At the r²SCAN with HSE06 band edges level, Th vacancy in ThNF (R-3m) (in the growth that favours it most) shows a formation energy with Fermi level at valence band top (charge +2) of 4.96 eV, a formation energy with Fermi level at valence band top (charge +1) of 5.61 eV, a formation energy with Fermi level at valence band top (charge -1) of 8.46 eV and a formation energy with Fermi level at valence band top (charge -4) of 11.57 eV.